First-principles data

COOH/Mo(110) was studied in RPBE//rev-vdW-DF2 (remark: the same calculation in rev-vdW-DF2 missed its lab check), where its formation energy (against H2O(g), CH4(g) and H2(g)) equals 1.54 eV.
RuCl2(CO) adsorbate on RuAl(100), Al-terminated was studied in RPBE//rev-vdW-DF2 (remark: the same calculation in rev-vdW-DF2 missed its lab check), where its formation energy (against Ru(s), CH4(g), H2O(g), HCl(g) and H2(g)) equals -0.76 eV.
interstitial O in amorphous In-Ga-Zn oxide (In:Ga:Zn = 3:1:1) (at a site where it rests at charge 0 as a peroxide ion, with O bonded to Ga at 1.95 Å, Zn at 2.14 Å, In at 2.30 Å, and O bonded to Zn at 2.09 Å, In at 2.26 Å, In at 2.43 Å, Fermi level at the conduction band minimum, against ½O2) was studied in HSE06 (remark: a learned potential made the glass; not checked against measurements, and a related check on crystals missed; a single hole may be bound too weakly; one site in one model; includes a lasting rearrangement of the glass), where its formation energy (charge -1) equals 0.62 eV.
Within HSE06, interstitial H in amorphous In-Ga oxide (In:Ga = 1:2) (mean over sites, Fermi level at the conduction band minimum, against ½H2) (remark: a learned potential made the glass; not checked against measurements) is found to have a formation energy (charge +1) of -0.51 eV and a formation energy (charge -1, counting only the hydride at -1) of 0.99 eV.